Calculated properties

Task: estimate the SevenNet-l3i5 (machine-learned potential) result for Zn₄Mg₃O₇ (R3m, rhombohedral) (+1% biaxial strain in the (11-20) plane).
Answer: volume 12.5 Å³ per atom

Q: What does PET-MAD-S 1.6 (machine-learned potential) give for TiVMoSi6 (P2)?
A: The volume is 13.1 Å³ per atom.